{"compound": "loss of one Cl atom from adsorbed BHCl to the Mo(110) surface, leaving BH* and Cl*", "method": "rev-vdW-DF2", "remark": "this method missed its lab check", "activation energy from the adsorbed reactant [eV]": 0.29}
{"compound": "the reaction SiClCH3* → SiCH3* + Cl* on Ru(0001)", "method": "RPBE//rev-vdW-DF2", "activation energy from the adsorbed reactant [eV]": 0.06}
{"compound": "Ta(CH3O)(NH3)* + CH3O* formation from Ta(CH3O)2(NH3)* on the (10-11) plane of ε-TaN with a terminating N layer", "method": "r2SCAN+rVV10//rev-vdW-DF2", "remark": "the same calculation in rev-vdW-DF2 missed its lab check", "activation energy from the adsorbed reactant [eV]": 0.86}
{"compound": "the reaction cyclo[CH(O)CHCH2CHCHCH]* → cyclo[CCH(O)CHCHCHCH2]* + H* on Rh(211)", "method": "r2SCAN+rVV10//rev-vdW-DF2", "remark": "the same calculation in rev-vdW-DF2 missed its lab check; the slab's lower magnetic state isn't used", "activation energy from the adsorbed reactant [eV]": 0.28}
{"compound": "the reaction cyclo[CH(SiH)CHCHCHCH]* → cyclo[CH(Si)CHCHCHCH]* + H* on Si-terminated hexagonal MoSi2(10-11)", "method": "rev-vdW-DF2", "remark": "this method missed its lab check", "activation energy from the adsorbed reactant [eV]": 0.15}
{"compound": "reaction Mo((CH3)3CN)2(HN(CH3)2)N* → Mo((CH3)3CN)2N* + HN(CH3)2* on Mo/N-terminated β-Mo2N(001)", "method": "rev-vdW-DF2", "remark": "this method missed its lab check; the program warned about an electronic state", "activation energy from the adsorbed reactant [eV]": 0.27}